Crystal  Functional  Remark  Result
amorphous Ta55Nb45 oxide  r2SCAN+rVV10  a learned potential made the glass; the cells have voids  Cahill-Pohl minimum thermal conductivity at 300 K 0.72 W m⁻¹ K⁻¹; Cahill–Pohl κ_min in the high-temperature limit 0.77 W m⁻¹ K⁻¹; longitudinal sound velocity v_l 3.99 km/s; shear wave velocity 2.22 km/s
a-WNiP (atomic ratio W:Ni:P = 50:25:25)  DFT-r2SCAN  a learned potential made the glass; not converged  thermoelectric power (TEP) at 300 K 0.2 μV/K